{"compound": "Nb₃Se₂", "space_group": "R3̄m", "method": "r2SCAN", "wavenumber of the lowest-lying optical phonon at the Brillouin zone centre (negative if imaginary) [1/cm]": -75.31}
{"compound": "RhPt2", "space_group": "P-3m1", "method": "LDA", "ΔHf [eV atom⁻¹]": 0.00}
{"compound": "LaSc₂O₄I", "space_group": "P4/mmm", "method": "LDA", "remark": "doubtful: the cell isn't fully relaxed", "harmonic average of the effective mass of holes over crystal directions [m0]": 0.523}
{"compound": "HfCrSi2C4", "space_group": "P3m1", "method": "r2SCAN", "total magnetic moment per atom [Bohr magnetons per atom]": 0.25}